According to r²SCAN+rVV10, a neutral Se-site vacancy in trigonal Ge2Sb2Se5 [P-3m1, trigonal] has a change of the net moment by a vacancy of 0.00 μB.